crystal	symmetry	theory	out-of-plane distance between a layer's outermost nuclei [Å]	layer strain upon isolation from the bulk [%]	bulk interlayer spacing [Å]	d$_{min}$ (interlayer, atom to atom) [Å]
tantalum(IV) telluride	P$\bar{3}$m1	r²SCAN+rVV10	3.59	0.0	6.91	3.95